Computed values

[PBEsol] NaScAg2Cl6 (R3), +1.5% biaxial strain in the (0001) plane: low-frequency dielectric constant = 10.7
[PET-OMat-S (machine-learned potential)] Hf2NiSn3 (No. 166), on the lattice of Hf2NiAl3: frequency of the lowest Γ-point optical mode (negative values denote imaginary frequencies) = -36.78 cm^-1
[PBEsol] TaNb6Pd (No. 200) (remark: doubtful): λ_e-ph = 1.443, electronic mean free path at T = 300 K = 0.935 nm
[r2SCAN] Sn3SeTe2 (No. 15), on the lattice of Pb3SeTe2: calculated bandgap = 0.16 eV
[LDA] ZrNbAlC (No. 187): volume per atom = 15.1 Å3/atom
[PBEsol] Pt2B (No. 194), +0.75% biaxial strain in the (0001) plane: volume per atom = 12.6 Å3/atom
[WC] YTiB4 (Pmmm), 1 + 1 superlattice: density of states N(E) averaged over approximately E_F ± 0.4 eV = 0.241 states/eV per atom
[LDA] CdGaSbS (No. 160), -2.4% biaxial strain in the (11-20) plane: strain energy per atom = 11.38 meV per atom, mean biaxial stress (tension positive) = -2.841 GPa
[PET-OMat-S (machine-learned potential)] CuMoO4-III, -3% biaxial strain in the (010) plane (remark: not the ground state; without LO-TO splitting): top zone-centre optical mode = 811 cm^-1
[HSE06] TlCdFCl2 (No. 11): calculated E_g^dir = 4.773 eV
[vdW-DF3-opt1] BaSeS (No. 63): volume per atom = 29.4 Å3/atom
[r2SCAN] Sc5GaN6 (Pmmm): transverse acoustic velocity v_T in polycrystalline form = 5.646 km/s, θ_D from the mean sound velocity = 831.8 K
[PBEsol] FePtPdNi5 (No. 123): transverse acoustic velocity v_T in polycrystalline form = 2.909 km/s, θ_D from the mean sound velocity = 426.5 K
[PBEsol] Y6Zn4GaSn (No. 12): frequency of the lowest Γ-point optical mode (negative values denote imaginary frequencies) = 64.97 cm^-1
[r2SCAN] CaBiF5 (No. 15): volume per atom = 13.4 Å3/atom
[HSE06] CsKAg2O4 (No. 5): theoretical density = 3.985 g/cm³, average nearest-neighbour interatomic distance = 2.193 angstrom, cell parameter a = 7.025 angstrom, lattice parameter b = 9.752 angstrom, c-axis length = 5.836 angstrom, conventional unit cell angle β = 109.7 °